DFT results

Q: What does Boltzmann transport at a constant relaxation time (r2SCAN's bands fitted to HSE06's, with spin-orbit coupling) give for K2BiVO6 [Pnma] (temperature: 900, bands: hse06, doping: 19)?
A: The S (p = 10¹⁹ cm⁻³, T = 900 K, constant τ) is 644 uV/K, the transport effective mass at a hole density of 10¹⁹ cm⁻³ and 900 K is 101.97 m_0, the complexity factor at 900 K under 10¹⁹ cm⁻³ hole doping is 0.0, the p-type power factor maximised over carrier concentration at 900 K for a 10 fs scattering time is 1.6 μW/(cm K²), the peak thermoelectric power factor (PF) for holes along the most favourable axis at 900 K with a constant relaxation time of 10 fs is 2.0 μW/(cm K²) and the thermoelectric power factor (PF) anisotropy ratio, best/worst axis, with hole doping optimised for the best axis (T = 900 K) is 1.9.

Task: estimate the Boltzmann transport at a constant relaxation time (r2SCAN's bands fitted to HSE06's, with spin-orbit coupling) result for sulvanite-type copper tantalum telluride (temperature: 900, bands: hse06, doping: 19).
Answer: S (p = 10¹⁹ cm⁻³, T = 900 K, constant τ) 428 uV/K, transport effective mass at a hole density of 10¹⁹ cm⁻³ and 900 K 0.63 m_0, complexity factor at 900 K under 10¹⁹ cm⁻³ hole doping 1.8, p-type power factor maximised over carrier concentration at 900 K for a 10 fs scattering time 32.3 μW/(cm K²), peak thermoelectric power factor (PF) for holes along the most favourable axis at 900 K with a constant relaxation time of 10 fs 32.3 μW/(cm K²) and thermoelectric power factor (PF) anisotropy ratio, best/worst axis, with hole doping optimised for the best axis (T = 900 K) 1.0

Q: What does Boltzmann transport at a constant relaxation time (r2SCAN's bands fitted to HSE06's, with spin-orbit coupling) give for tetragonal Zn2BiSb3 [#76] (temperature: 900, bands: hse06, doping: 19)?
A: The S (p = 10¹⁹ cm⁻³, T = 900 K, constant τ) is 470 uV/K, the transport effective mass at a hole density of 10¹⁹ cm⁻³ and 900 K is 1.58 m_0, the complexity factor at 900 K under 10¹⁹ cm⁻³ hole doping is 0.8, the p-type power factor maximised over carrier concentration at 900 K for a 10 fs scattering time is 18.8 μW/(cm K²), the peak thermoelectric power factor (PF) for holes along the most favourable axis at 900 K with a constant relaxation time of 10 fs is 23.2 μW/(cm K²) and the thermoelectric power factor (PF) anisotropy ratio, best/worst axis, with hole doping optimised for the best axis (T = 900 K) is 2.4.

Q: What does Boltzmann transport at a constant relaxation time (r2SCAN's bands fitted to HSE06's, with spin-orbit coupling) give for monoclinic Cu2MoO4 [#13] (temperature: 900, bands: hse06, doping: 19)?
A: The S (p = 10¹⁹ cm⁻³, T = 900 K, constant τ) is 626 uV/K, the transport effective mass at a hole density of 10¹⁹ cm⁻³ and 900 K is 3.60 m_0, the complexity factor at 900 K under 10¹⁹ cm⁻³ hole doping is 1.3, the p-type power factor maximised over carrier concentration at 900 K for a 10 fs scattering time is 40.5 μW/(cm K²), the peak thermoelectric power factor (PF) for holes along the most favourable axis at 900 K with a constant relaxation time of 10 fs is 74.5 μW/(cm K²) and the thermoelectric power factor (PF) anisotropy ratio, best/worst axis, with hole doping optimised for the best axis (T = 900 K) is 6.1.